r²SCAN with HSE06 band edges predicts that F on Se's site in Mg2ZnSeS2 (Cmc21) has a unpaired electrons (charge +1) of 0.00, a unpaired electrons (charge 0) of 1 and a unpaired electrons (charge -1) of 0.00. r²SCAN+rVV10 with HSE06 band edges predicts that a Ga interstitial (Gaᵢ) in chalcopyrite GaAgSe₂ (remark: further charges may be stable) has a unpaired electrons (charge +3) of 0.00, a unpaired electrons (charge +2) of 1 and a unpaired electrons (charge +1) of 0.00. r²SCAN with HSE06 band edges gives N on Bi's site in Ti2Ni2AlBi (I-42d) a unpaired electrons (charge 0) of 0.00 and a unpaired electrons (charge -1) of 1. r²SCAN with HSE06 band edges predicts that a Ni dopant on a Zn site (NiZn) in monoclinic ZnCu₂SiTeS₃ (Cm) (remark: further charges may be stable) has a unpaired electrons (charge 0) of 2 and a unpaired electrons (charge -1) of 1. r²SCAN with HSE06 band edges predicts that a W dopant on a Ta site (WTa) in cubic TaBaF₇ (Pa3̄) has a unpaired electrons (charge +1) of 0.00, a unpaired electrons (charge 0) of 1 and a unpaired electrons (charge -1) of 2. r²SCAN with HSE06 band edges predicts that Mg on Cu's site in YCuW2O8 (P-1) (remark: further charges may be stable) has a unpaired electrons (charge +1) of 0.00 and a unpaired electrons (charge 0) of 1. r²SCAN with HSE06 band edges predicts that Al on Ti's site in pre-perovskite PbTiO3 (I4/m) (remark: further charges may be stable) has a unpaired electrons (charge 0) of 1 and a unpaired electrons (charge -1) of 0.00. r²SCAN with HSE06 band edges predicts that a missing Zr atom (VZr) in orthorhombic ordered PbZr₀.₂Ti₀.₈O₃ (Cmm2) (remark: further charges may be stable) has a unpaired electrons (charge +3) of 1, a unpaired electrons (charge 0) of 2 and a unpaired electrons (charge -4) of 0.00.